Computed values

DFT-PBEsol predicts that the Ag2LiGe(110) surface (Fm-3m) (11.4 Å film) has a density of states within about 0.2 eV of the Fermi level of 0.216 states/eV per atom.

DFT-PBE predicts that the (100) surface of ZrCuSiAs (P4/nmm) (5.5 Å film) has a density of states within about 0.2 eV of the Fermi level of 0.646 states/eV per atom.

DFT-PBE gives a (110)-oriented film of PdMg (about 9 Å thick, with Ca for the outermost Mg) (remark: doubtful) a density of states within about 0.2 eV of the Fermi level of 0.402 states/eV per atom.

DFT-PBE gives the ZrHfN(100) surface (Pmn21) (4.9 Å film) a density of states within about 0.2 eV of the Fermi level of 0.931 states/eV per atom.